First-principles data

1. hydrogen interstitial near the interface between orthorhombic Hf0.5Zr0.5O2(100) and amorphous SiO2, 4.1 Å into the orthorhombic Hf0.5Zr0.5O2 from interface 1, bonded to 1 O at charge +1, bonded to 1 Hf + 1 Zr at charge -1: HISS (remark: one site in one model; a metastable level in HSE06; the H stays a proton, with its electrons on the stack's own atoms; the same calculation in HSE06 missed its lab check) E_t − E_V (+1/0, o-Hf0.5Zr0.5O2) 5.93 eV, E_t − E_V (0/-1, o-Hf0.5Zr0.5O2) 3.20 eV